Computed values

At the LDA level, sodium rhodium sulfide (NaRhS₂) (space group #164) shows an electron effective mass m* of 0.35 mₑ. According to r2SCAN, α-cristobalite GeO2 (space group P41212) (+2.4% shear strain between [100] and [001]) has an electron effective mass m* of 0.44 mₑ. At the HSE06 level, Hg1 Mg2 S1 Se3 Zn1 (space group #8) shows an electron effective mass m* of 0.17 mₑ. At the r2SCAN level, potassium indium bismuth chloride (K₂InBiCl₆) (space group #146) shows an electron effective mass m* of 0.99 mₑ. According to PBEsol, Be1 Ge1 Na2 O4 (space group #82) has an electron effective mass m* of 0.42 mₑ. According to r2SCAN, Al4 In1 P2 Sb3 (space group #44) (+1.5% uniaxial strain parallel to [001]) (remark: doubtful) has an electron effective mass m* of 0.40 mₑ. According to rVV10, C₄H₈N₁₀O₈ (space group #2) (remark: doubtful) has an electron effective mass m* of 4.46 mₑ. At the LDA level, PbF4 (space group C2/c) shows an electron effective mass m* of 0.42 mₑ.